[MoO₂(C₂H₄NO₂)(OH)(H₂O)] (solvent: water), octahedral, singlet, ligand bound by 1 amine N and 1 carboxyl O; ligand, in any protonation state: glycinate by B3LYP-D4/C-PCM with 12 explicit outer waters => ⟨r(Mo–O_carboxyl)⟩ 2.082 Å, mean Mo–N_amine distance 2.337 Å, average Mo–O distance to the oxo ligands 1.712 Å, average Mo–O(hydroxide) bond length 1.872 Å, average Mo–Ow bond distance 2.309 Å, total number of HBs donated to the outer solvating waters 3
[MoO₂(C₂H₄NO₂)(C₂H₅NO₂)(OH)] (solvent: water), octahedral, singlet, ligand bound by 1 amine N and 2 carboxyl O, protonated at amine N; ligand, in any protonation state: glycinate by B3LYP-D4/C-PCM with 12 explicit outer waters => ⟨r(Mo–O_carboxyl)⟩ 2.181 Å, mean Mo–N_amine distance 2.338 Å, average Mo–O distance to the oxo ligands 1.708 Å, average Mo–O(hydroxide) bond length 1.903 Å, total number of HBs donated to the outer solvating waters 3, number of HOH···solute hydrogen bonds from the outer waters 6